Calculated properties

Compound	Space group	Case	Theory	Result
BN	Fmm2	-	vdW-DF-cx	frequency of the lowest Γ-point optical mode (negative values denote imaginary frequencies) 702.7 cm^-1
monoclinic indium(II) selenide	-	ε_[010] = +2.25%, uniaxial	PBE+D3	frequency of the lowest Γ-point optical mode (negative values denote imaginary frequencies) 49.92 cm^-1
LuPtIn2	#123	-	PET-OMat-S (machine-learned potential)	frequency of the lowest Γ-point optical mode (negative values denote imaginary frequencies) 39.41 cm^-1
cadmium selenate	#63	at the lattice parameters of MgSeO4	CHGNet 0.3.0 (machine-learned potential)	frequency of the lowest Γ-point optical mode (negative values denote imaginary frequencies) -75.23 cm^-1
ordered Pb3P0.5As1.5	#166	-	PET-MAD-S 1.6 (machine-learned potential)	frequency of the lowest Γ-point optical mode (negative values denote imaginary frequencies) -70.31 cm^-1
CuAu-ordered GaSb0.5As0.5	-	(100) plane strained biaxially by -1.6%	optB88-vdW	frequency of the lowest Γ-point optical mode (negative values denote imaginary frequencies) 59.28 cm^-1
L12 TiCo3	Pm-3m	-	MACE-MPA-0 (machine-learned potential)	frequency of the lowest Γ-point optical mode (negative values denote imaginary frequencies) 155.5 cm^-1
Zr5Te2Se2	C2/m	-	MACE-MPA-0 (machine-learned potential)	frequency of the lowest Γ-point optical mode (negative values denote imaginary frequencies) 75.65 cm^-1
MgZn2O3	#119	-	DFT-PBEsol	frequency of the lowest Γ-point optical mode (negative values denote imaginary frequencies) 117.8 cm^-1
GeS	-	sheet, -1% biaxial strain in its plane	DFT-PBE	frequency of the lowest Γ-point optical mode (negative values denote imaginary frequencies) 84.02 cm^-1
ScInO3	#155	-	RPBE	frequency of the lowest Γ-point optical mode (negative values denote imaginary frequencies) 139.0 cm^-1
aluminium nitride	-	(0001) plane strained biaxially by -1.6%	PBEsol+D3(BJ)	frequency of the lowest Γ-point optical mode (negative values denote imaginary frequencies) 226.7 cm^-1
Sb2CuSn	#225	-	MACE-MPA-0 (machine-learned potential)	frequency of the lowest Γ-point optical mode (negative values denote imaginary frequencies) -37.54 cm^-1
BaHfO2	#160	-	MACE-MPA-0 (machine-learned potential)	frequency of the lowest Γ-point optical mode (negative values denote imaginary frequencies) -27.54 cm^-1
FeCoB2	#11	-	SevenNet-l3i5 (machine-learned potential)	frequency of the lowest Γ-point optical mode (negative values denote imaginary frequencies) 164.2 cm^-1
YSc2GaN4	#160	-	DFT-r2SCAN	frequency of the lowest Γ-point optical mode (negative values denote imaginary frequencies) 88.25 cm^-1; relative permittivity εr (electronic contribution, averaged over directions) 8.838; orientationally averaged refractive index in the long-wavelength limit 2.973
chalcopyrite CGSe	-	(001) plane strained biaxially by +0.8%	DFT-PBEsol	frequency of the lowest Γ-point optical mode (negative values denote imaginary frequencies) 62.92 cm^-1
ordered AlAs0.75P0.25	#215	-	PET-OMat-S+D3(BJ) (machine-learned potential)	frequency of the lowest Γ-point optical mode (negative values denote imaginary frequencies) 90.76 cm^-1
ZrSi2Ge3	I-4m2	-	SevenNet-l3i5 (machine-learned potential)	frequency of the lowest Γ-point optical mode (negative values denote imaginary frequencies) 32.18 cm^-1
K2HgAs	#194	-	PET-MAD-S 1.6 (machine-learned potential)	frequency of the lowest Γ-point optical mode (negative values denote imaginary frequencies) 31.02 cm^-1
Cd3Hg2S3Se2	#160	-1.5% biaxial strain in (0001), no Poisson relaxation	PET-MAD-S 1.6+D3(BJ) (machine-learned potential)	frequency of the lowest Γ-point optical mode (negative values denote imaginary frequencies) 14.20 cm^-1
SnGeTe2	P4/mmm	+2% biaxial strain in the (100) plane	PET-OMat-S (machine-learned potential)	frequency of the lowest Γ-point optical mode (negative values denote imaginary frequencies) -113.1 cm^-1
ordered W0.5Mo0.5Se3	#38	-	DFT-PBEsol	frequency of the lowest Γ-point optical mode (negative values denote imaginary frequencies) -31.92 cm^-1
Hg3S2Se	#44	-	Stillinger-Weber (force field)	frequency of the lowest Γ-point optical mode (negative values denote imaginary frequencies) 59.60 cm^-1